Calculated properties

compound; case; functional; remark; result
heavily P-doped Si3Ge (P-4m2, doping level 1.5×10²¹ cm⁻³, 12.5% of Ge replaced); neutral dopants arranged periodically in an ordered alloy, fixed undoped r2SCAN cell, without spin-orbit interaction; LAK on r2SCAN geometries; not checked against measurements; "ΔEV on doping (host-core aligned) -0.119 eV; spectral weight retained by the valence band edge 96 %; proportion of the VBM wavefunction residing on P 2.2 %; change in CBM energy due to doping, with the host atom cores as reference -0.144 eV; remaining spectral weight at the bottom of the conduction band 96 %; fraction of the conduction band edge state on phosphorus 8.7 %"
3C-SiC (space group F-43m) with 1.56% of the C atoms replaced by Te (7.6×10²⁰ cm⁻³); neutral dopants in a periodic supercell, undoped r2SCAN lattice parameters, without SOC; LAK on r2SCAN geometries; not checked against measurements; "ΔEV on doping (host-core aligned) 0.032 eV; spectral weight retained by the valence band edge 91 %; proportion of the VBM wavefunction residing on Te 7.3 %; change in CBM energy due to doping, with the host atom cores as reference -0.186 eV; remaining spectral weight at the bottom of the conduction band 97 %; fraction of the conduction band edge state on tellurium 2.6 %"
Ge (Fd-3m) with Te on 1.85% of the Ge sites (8.1×10²⁰ cm⁻³); periodic array of neutral dopants, at the undoped r2SCAN lattice, no spin-orbit coupling, conduction band edge taken at L; LAK on r2SCAN geometries; not checked against measurements; "ΔEV on doping (host-core aligned) -0.108 eV; spectral weight retained by the valence band edge 97 %; proportion of the VBM wavefunction residing on Te 2.7 %; change in CBM energy due to doping, with the host atom cores as reference -0.198 eV; remaining spectral weight at the bottom of the conduction band 82 %; fraction of the conduction band edge state on tellurium 8.4 %"
Ge (Fd-3m) with Sn on 1.85% of the Ge sites (8.1×10²⁰ cm⁻³); periodic array of neutral dopants, at the undoped r2SCAN lattice, no spin-orbit coupling, conduction band edge taken at L; LAK on r2SCAN geometries; not checked against measurements; "ΔEV on doping (host-core aligned) 0.033 eV; spectral weight retained by the valence band edge 99 %; proportion of the VBM wavefunction residing on Sn 3.5 %; change in CBM energy due to doping, with the host atom cores as reference 0.022 eV; remaining spectral weight at the bottom of the conduction band 98 %; fraction of the conduction band edge state on tin 1.1 %"